Simulation summary

rhombohedral PbSnTe2 (R3m, No. 160) by PET-MAD-S 1.6 (machine-learned potential) → volume 35.6 Å³ per atom
Mn2Pd4SiGe (C2/m), 2 + 2 superlattice by DFT-PBEsol → volume 14.5 Å³ per atom